Simulation summary

1. K₄TaNb₃S₁₂ (R3m): AM05 (remark: doubtful: it includes the strain energy of another functional's geometry) enthalpy of mixing ΔH_mix from the R3m end members KNbS₃ and KTaS₃ -0.267 meV per atom